Calculated properties

Formula; Space group; lab value; Theory; Remark; Formation enthalpy [eV atom⁻¹]
ordered In₀.₅Al₀.₅S; I4/mcm; -; r²SCAN; -; -1.02
BeCd₃S₄; I4̄2m; -; N12; -; -0.62
La₄Ni₃PtZn₂; Cm; -; PET-OMat-S (machine-learned potential); -; -0.51
MoRuNiAl; F-43m; -; HSE; doubtful; -0.30
Mn₃Sn; Fm3̄m; -; MACE-MPA-0 (machine-learned potential); not the ground state; 0.13
RuPdZnGa; F4̄3m; -; GGA-PBEsol; -; -0.40
SrRhGe₂Si; I4mm; -; SevenNet-0 (machine-learned potential); -; -0.62
La₃Zn₂Si; P4/mmm; -; HSE; doubtful: it includes the strain energy of another functional's geometry; -0.40
HfPdCoSi₂; I4̄m2; -; HSE; -; -0.63
TiNbMn₂; P4/mmm; -; r²SCAN; -; -0.07
ScInSb₂Te₆; R3m; -; optB88-vdW; doubtful: it includes the strain energy of another functional's geometry; -0.42
W₄Ag; I4/m; -; WC; doubtful: it includes the strain energy of another functional's geometry; 0.46
RbBe₄As₃; P4/mmm; -; GAM; -; 0.25
ZrAl₂Ge; I4/mmm; -; LDA; -; -0.51
SrLa₂TiO₆; R3̄; -; SevenNet-0 (machine-learned potential); -; -3.23
Ti₂SiSb₃; P4̄m2; -; r²SCAN; -; -0.39
Ba₂Al₃Si; P6̄m2; -; optPBE-vdW; -; -0.37
AuInTe₄; C2/m; -; GGA-PBEsol; -; -0.12
CsBrCl2; P63/mmc; -; GGA-PBEsol; -; -1.17
Hf₂TaNb₃N₆; R32; -; r2SCAN+SOC; -; -1.45
CaLaPt₄; Immm; -; GGA-PBEsol; -; -0.81
Mg₃Hf₂TiZr₃Pd₃; Cmm2; -; GGA-PBEsol; doubtful: it relaxed to a cell whose proportions differ from the given one's by over 8%; -0.38
Sr₂PdPtH₈; C2/m; -; RPA@r2SCAN; -; -0.46
GaAlAsSb; Pmc2₁; -; GGA-PBEsol; -; -0.21
HgPb₃Se₄; P4̄3m; -; LDA; -; -0.16
cadmium silicon phosphide chalcopyrite; -; formation enthalpy -108.8 kJ/mol, or -0.2819 eV/atom; PET-OMAD-S (machine-learned potential); -; -0.21
YTiNbIr2; I-4m2; -; PET-OMat-S (machine-learned potential); -; -0.71
SrOsRuO₆; P312; -; GGA-PBEsol; -; -1.56
InB₄PSb₂As₂; P1; -; PET-OMAD-S (machine-learned potential); -; 0.20
Hf₂TaNbC₄; I4/mmm; -; GGA-PBEsol; -; -0.84
Na₂ZnSnSeTe₃; Cm; -; optB88-vdW; doubtful: it includes the strain energy of another functional's geometry; -0.54
CuGe₂Bi₃; Imm2; -; PET-MAD-S 1.6 (machine-learned potential); -; 0.23